First-principles data

## PbO2 (space group Pnma)
HSE12s results
remark: doubtful: the average over energy may be far from the value at the Fermi level itself, and can even change the other way
electronic DOS in a window of about ±0.4 eV centered on the Fermi energy: 0.087 states/eV per atom

## β-Sr2SiO4, H-on-O substitution (HO) (site 3 of 4), site fraction 1/16
r2SCAN meta-GGA results
ΔE_sub: 6.77 eV

## Sr2RuCuO6 (space group I4/m), (100)-oriented surface, 7.9-Å-thick slab
DFT (PBEsol) results
mean NN distance: 1.957 Å
film thickness (nucleus to nucleus): 8.193 Å
shortest nearest-neighbor distance: 1.707 Å

## CsMnBr3 (space group P63/mmc)
HSE06 hybrid DFT results
remark: not the ground state
bulk modulus B_0: 12 GPa

## Fe2Al (space group I41/amd), (001)-oriented surface, 16.7-Å-thick slab
GAM results
remark: doubtful: it includes the strain energy of another functional's geometry
E_surf: 2.39 J m-2

## V6RuPd (space group Pm-3), neutral Pd on the Ru site (Pd(Ru)), 32-atom supercell, elemental reference states
DFT (PBEsol) results
energy of formation: 0.38 eV

## La2AlSi (space group Pmc21), neutral La vacancy (15-fold site), 32-atom cell
r2SCAN meta-GGA results
electronic DOS in a window of about ±0.4 eV centered on the Fermi energy: 0.815 states/eV per atom

## Ba3Sr (space group Cmcm), (001)-oriented surface, 6.8-Å-thick slab
r²SCAN+SOC results
vacuum work function: 2.36 eV

## HfZrO4 (space group I41/amd), (110)-oriented surface, 7.1-Å-thick slab
MS2 results
remark: doubtful: it includes the strain energy of another functional's geometry
E_surf: 1.32 J m-2

## K2Ag2TiSe4 (space group C222), Sr substituting for K, 1 in 8
PBEsol+DMFT results
largest local d moment surviving at long times in the paramagnet: 0.470 μ_B
maximum short-time (τ = 0) d-shell moment: 1.522 μ_B

## Cs2SrMnBr6 (space group P-3m1), (10-10)-oriented surface, 13.3-Å-thick slab
DFT (PBEsol) results
ionization potential (IP): 4.75 eV

## GaGe2Bi (space group I-42d), (110)-oriented surface, 10.6-Å-thick slab
r2SCAN meta-GGA results
vacuum work function: 4.33 eV

## Cs2WOBr2Cl3 (space group Fmm2)
r2SCAN meta-GGA results
nearest-neighbor distance averaged over Cl atoms: 2.449 Å

## Cd8Se5Te3 (space group P3m1), neutral Se-site vacancy (VSe) (site 3 of 5), 48-atom supercell, elemental reference states
HSE06 hybrid DFT results
energy of formation: 3.16 eV

## Cs3FeBr5 (space group I4/mcm), Te-on-Br substitution (TeBr) (next to 1 Fe), site fraction 1/20
r2SCAN meta-GGA results
ΔE_sub: 1.87 eV

## LaIrGe (space group P213), (001) surface, 9.7 Å film
vdW-DF2 results
remark: doubtful: it includes the strain energy of another functional's geometry
E_surf: 1.07 J m-2

## CoNi2B (space group Cmcm)
r²SCAN+SOC results
electronic DOS in a window of about ±0.2 eV centered on the Fermi energy: 0.711 states/eV per atom
largest local spin magnetic moment μ_spin: 1.605 μ_B
magnitude of the largest atomic orbital magnetic moment: 0.069 μ_B

## Sr2In3GaO8 (space group R-3m)
DFT-LDA results
remark: doubtful: it includes the strain energy of another functional's geometry
ΔH_f: -2.26 eV atom⁻¹

## Sn2PtS4Se2 (space group Cm), ultrathin sheet, 2L
r²SCAN-L results
orientationally averaged effective hole mass (harmonic average): 0.443 m0

## Ti3Ag3S8 (space group R-3m), neutral Ti on the Ag site (TiAg) (4-fold site), 28-atom supercell, elemental reference states
r²SCAN+D3(BJ)-ATM results
energy of formation: -2.72 eV

## LiSrCuF6 (space group P312)
DFT (PBEsol) results
computed largest eigenvalue gap in the neighborhood of the Fermi level: 4.971 eV
computed electronic gap between occupied and empty levels: 1.090 eV

## Fe4PtNi3 (space group R3m), (11-20)-oriented surface, 5.1-Å-thick slab
DFT (PBEsol) results
E_surf: 2.43 J m-2

## HfTi3Au4 (space group Fmm2)
r2SCAN meta-GGA results
average volume per atom: 17.5 Å³ per atom

## ZnGa4Al5 (space group P2/m)
DFT (PBEsol) results
ΔH_f: 0.02 eV atom⁻¹

## Hf2Pd3Ag (space group P4mm), neutral Ag-site vacancy (VAg), 24-atom supercell, elemental reference states
r²SCAN+SOC results
remark: doubtful: it includes the strain energy of another functional's geometry
energy of formation: 1.61 eV

## Ti2MoMn3 (space group P4/mmm)
r2SCAN meta-GGA results
magnetization M: 0.13 μB/atom

## TaMn2Co3 (space group Cmmm)
MACE-MPA-0 (machine-learned potential) results
bulk modulus B_0: 189 GPa

## Ir2NiCu2Al5 (space group Amm2), Cd substituting for Al (next to 6 Al, 6 Cu and 2 Ni), 1 in 20
r²SCAN+SOC results
electronic DOS in a window of about ±0.4 eV centered on the Fermi energy: 0.260 states/eV per atom

## ZrRuCoGa (space group F-43m)
PET-OMat-S (machine-learned potential) results
remark: without LO-TO splitting
maximum zone-center phonon frequency (no LO-TO splitting): 216 cm⁻¹

## ScTiP (space group P4/nmm), neutral Ti-on-P antisite, 48-atom cell, from the pure elements
r²SCAN+D3(BJ) results
energy of formation: 6.07 eV

## BaMo3Te3 (space group P63/m)
optB88-vdW results
computed band-gap energy: 0.00 eV

## GeSi2 (space group I41/amd)
r²SCAN+rVV10 results
average volume per atom: 20.8 Å³ per atom